Calculated properties

MoO3 (space group Pna21) by DFT-r2SCAN -> largest longitudinal e 2.86 C/m², largest longitudinal d 21.9 pC/N, largest thickness coupling k2 4.3 %, largest shear thickness coupling k2 10.2 %, largest clamped film e31f 2.46 C/m², largest harvesting figure 5.2 GPa